Crystal & Case & Theory & Net spin on all the C atoms [electrons] & Net spin on all the Re atoms [electrons] & Net spin on all the Si atoms [electrons] \\
\hline
4H-SiC & Re substituting for Si (Re$_{Si}$), 4H polytype, q = +1, S = 1, Si(k) site, ≈C_3v & DD-PBE0 on HSE06 geometries & 0.30 & 1.38 & 0.32 \\